| Compound | System | Method | Remark | Result |
|---|---|---|---|---|
| interstitial O near the interface of SiO2 on Si3N4 | 2.9 Å into the amorphous Si3N4 from interface 1, bonded to 2 Si at charge +1, bonded to 2 Si at charge -2 | hybrid DFT (HSE06) | one site in one model; a metastable level; includes a wider rearrangement of the stack; not converged with the cell's size; this method missed its lab check | thermodynamic transition level ε(-1/-2) relative to the valence band maximum of amorphous SiO$_2$ 5.26 eV; E$_c$ − E(-1/-2), amorphous SiO$_2$ 2.22 eV |
| disordered RuO$_2$ adlayer on Ru(0001) with surface OH coverage of 3.8 per nm² (model of native RuOx on Ru) | bis(ethylcyclopentadienyl)ruthenium adsorbed on a full inhibitor layer of (dimethylamino)trimethylsilane (bound by SiMe3(NMe2) + H* → SiC3H9* + C2H7N; 2.5 per nm²), 1.57 nm² supercell | r2SCAN+rVV10 | one patch of a glass that a learned potential made | d$_{min}$(C_molecule–H_inhibitor) 2.72 Å; vertical position of the precursor's Ru atom relative to the topmost non-hydrogen atom of the unperturbed layer, positive above 2.3 Å; q$_{Bader}$ of the adsorbed molecule 0.11 e |
| corundum (Al$_2$O$_3$) | Fe-on-Al substitution, charge 0, spin 5/2, about C3 symmetry, nucleus: Al with 6 O at 1.85 to 1.97 Å, 2.82 Å from the atom with the most spin, mean of 3 alike | r2SCAN on HSE06 geometries | - | ²⁷Al quadrupolar coupling constant 1.84 MHz; local spin population from Voronoi analysis 0.000 electrons |
| ruthenium interstitial in amorphous Si$_3$N$_4$ | charge state q = +4, electron chemical potential at midgap, average over the cells' most stable sites | HSE06 on r2SCAN geometries | not checked against measurements; a learned potential made the glass; charge or spin leaves the guest in some cells; an electronic state is unsure; the guest binds to a flaw of the glass in some cells | incorporation energy relative to an isolated Ru atom 2.28 eV |